First-principles data

crystal & space group & system & method & remark & result & measured \\
\hline
Ba2CuO3 & Immm & (100) surface, 5.6 Å film & r2SCAN & doubtful & DOS within ~0.2 eV of E$_{F}$ 0.322 states/eV per atom & - \\
Hf$_{3}$Zr$_{2}$CN$_{4}$(110) & I4/mmm & 4.5 Å thick film & HSE06 & - & DOS within ~0.2 eV of E$_{F}$ 0.391 states/eV per atom & - \\
CrIr$_{2}$(001) & Cmcm & 8.5 Å thick film & PBEsol & - & DOS within ~0.2 eV of E$_{F}$ 1.141 states/eV per atom & - \\
TiVW(100) & P4/nmm & 7.7 Å thick film & LDA & - & DOS within ~0.2 eV of E$_{F}$ 0.999 states/eV per atom & - \\
Pt$_{3}$Ni$_{2}$Au(110) & P4/mmm & 7.7 Å thick film & PBEsol & - & DOS within ~0.2 eV of E$_{F}$ 1.421 states/eV per atom; electron spin polarization in an energy window around E$_{F}$ -48.68 %; largest atomic spin magnetic moment 0.779 Bohr magnetons & - \\
LaFeSi2 & Cmcm & (001) surface, 4.0 Å film & PBEsol+SOC & - & DOS within ~0.2 eV of E$_{F}$ 0.801 states/eV per atom; largest atomic spin magnetic moment 1.614 Bohr magnetons; largest absolute orbital contribution to an atom's magnetic moment 0.063 Bohr magnetons & - \\
Mo$_{2}$Zn & P$\bar{3}$m1 & - & MS1 & - & DOS within ~0.2 eV of E$_{F}$ 0.355 states/eV per atom; average electron speed at the Fermi level 5.830 10⁵ m/s & - \\
TiTaMoIr & F-43m & (110) surface, 4.4 Å film & r2SCAN+SOC & - & DOS within ~0.2 eV of E$_{F}$ 0.841 states/eV per atom & - \\
CoNi$_{5}$ & P4/mmm & - & LDA & - & DOS within ~0.2 eV of E$_{F}$ 1.415 states/eV per atom; electron spin polarization in an energy window around E$_{F}$ -75.48 %; largest atomic spin magnetic moment 1.620 Bohr magnetons & - \\
Hf$_{3}$RhCu$_{2}$ & - & (110) thin film, slab thickness ca. 9 Å, Miller indices {110} in the underlying cubic lattice, Ag substitution at the outermost Cu positions & vdW-DF3-opt1 & - & DOS within ~0.2 eV of E$_{F}$ 0.989 states/eV per atom & - \\
Sc3Ru3BP2 & P-62m & (10-10) surface, 16.9 Å film & r2SCAN+SOC & - & DOS within ~0.2 eV of E$_{F}$ 0.360 states/eV per atom & - \\
CaZnAl(100) & Imm2 & 9.0 Å thick film & EV93 & doubtful & DOS within ~0.2 eV of E$_{F}$ 0.648 states/eV per atom & - \\
Sr$_{2}$PtAl(11$\bar{2}$0) & R3m & 10.8 Å thick film & optB88-vdW & - & DOS within ~0.2 eV of E$_{F}$ 0.779 states/eV per atom & - \\
CoFe & Pm$\bar{3}$m & - & HSE06 & - & DOS within ~0.2 eV of E$_{F}$ 0.137 states/eV per atom; electron spin polarization in an energy window around E$_{F}$ 51.55 %; largest atomic spin magnetic moment 3.289 Bohr magnetons & ordered moment 2.9 μB (for Fe, ordered alloy, neutron diffraction and magnetometer) \\
Ba$_{3}$Ag$_{2}$Sn$_{2}$ & - & (001) thin film, roughly 8 angstroms thick, using the ordered phase's crystallographic axes, outermost tin atoms replaced by silicon & HSE06 & - & DOS within ~0.2 eV of E$_{F}$ 0.472 states/eV per atom & - \\
MgPt2Al & I4/mmm & (100) surface, 10.2 Å film & r2SCAN & - & DOS within ~0.2 eV of E$_{F}$ 0.398 states/eV per atom & - \\
Sc$_{2}$Hf$_{2}$Zr & R$\bar{3}$m & - & HISS & - & DOS within ~0.2 eV of E$_{F}$ 1.060 states/eV per atom & - \\
VRh$_{5}$(010) & Cmmm & 22.5 Å thick film & rev-vdW-DF2 & - & DOS within ~0.2 eV of E$_{F}$ 0.903 states/eV per atom & - \\
CaScB4 & P6/mmm & (11-20) surface, 9.5 Å film & SCAN+rVV10 & - & DOS within ~0.2 eV of E$_{F}$ 0.220 states/eV per atom & - \\
Au$_{3}$Sb$_{2}$ & - & (0001) thin film, around 8 Å in thickness & r2SCAN & - & DOS within ~0.2 eV of E$_{F}$ 0.420 states/eV per atom & - \\
NiAu$_{5}$ & C2/m & - & r2SCAN & - & DOS within ~0.2 eV of E$_{F}$ 0.418 states/eV per atom & - \\
PdAu$_{2}$Sn$_{6}$(100) & C2/m & 15.1 Å thick film & PBEsol & - & DOS within ~0.2 eV of E$_{F}$ 0.509 states/eV per atom & - \\
CrB-type VB(100) & - & 6.0 Å thick film & HSE06 & - & DOS within ~0.2 eV of E$_{F}$ 0.481 states/eV per atom & - \\
Pt$_{2}$CuZn(100) & I4/mmm & 9.9 Å thick film & HSE06 & - & DOS within ~0.2 eV of E$_{F}$ 0.260 states/eV per atom & - \\
Zr$_{3}$As$_{2}$ & - & (001) thin film, approx. thickness 10 Å, Ta instead of the outermost Zr & r2SCAN & - & DOS within ~0.2 eV of E$_{F}$ 0.691 states/eV per atom & - \\
TiNi4 & I4/m & (110) surface, 4.0 Å film & HSE06 & - & DOS within ~0.2 eV of E$_{F}$ 0.439 states/eV per atom & - \\
PtAgCu$_{2}$(100) & I4/mmm & 4.0 Å thick film & HSE03 & - & DOS within ~0.2 eV of E$_{F}$ 0.295 states/eV per atom & - \\
YNiAl3 & Pnma & (001) surface, 21.1 Å film & PBEsol & - & DOS within ~0.2 eV of E$_{F}$ 0.435 states/eV per atom & - \\
ordered Zr$_{0.5}$Ti$_{0.5}$N & C2/m & - & PBEsol & - & DOS within ~0.2 eV of E$_{F}$ 0.396 states/eV per atom & - \\
CaAu$_{2}$Al(11$\bar{2}$0) & R$\bar{3}$m & 8.9 Å thick film & PBEsol+D3(BJ) & doubtful & DOS within ~0.2 eV of E$_{F}$ 0.640 states/eV per atom & - \\
Sc$_{2}$Cr$_{2}$CSi$_{2}$ & C2/m & - & r2SCAN-L & - & DOS within ~0.2 eV of E$_{F}$ 0.367 states/eV per atom & - \\
In$_{3}$Se(11$\bar{2}$0) & R$\bar{3}$m & 5.9 Å thick film & rev-vdW-DF2 & - & DOS within ~0.2 eV of E$_{F}$ 0.278 states/eV per atom & - \\